DFT results

Crystal  Case  Method  Remark  Lower limit of log10 of the uptake rate on oxidized Cu over that on SiO2 at 150 °C  Lower limit of log10 of the uptake rate on oxidized Cu over that on SiO2 at 250 °C  Lower limit of log10 of the uptake rate on oxidized Cu over that on SiO2 at 350 °C  Upper limit of the base-10 logarithm of the uptake rate on oxidised copper relative to SiO2 at 150 °C  Upper limit of the base-10 logarithm of the uptake rate on oxidised copper relative to SiO2 at 250 °C  Upper limit of the base-10 logarithm of the uptake rate on oxidised copper relative to SiO2 at 350 °C
Cu2O(100) model of Cu native oxide with 5.6 bridging OH nm⁻² compared with amorphous SiO2 with 4.1 OH nm⁻²  initial uptake of Mo(C6H6)2 with no inhibitor, precursor partial pressure 10 Pa  transition-state theory on optB88-vdW//r2SCAN+rVV10 (no better than guessing on published processes)  r2SCAN+rVV10 missed its lab check on sticking probabilities; first steps on ideal surfaces, not a film's selectivity; one patch of a glass that a learned potential made; the limits are for a further step that takes 1 s or no time; the slab has a lower form; this approach missed its lab check on selectivity; uptake on SiO2 may be too low; uptake on oxidised Cu may be too low  -11.3  -9.3  -7.7  -6.9  -3.6  -0.6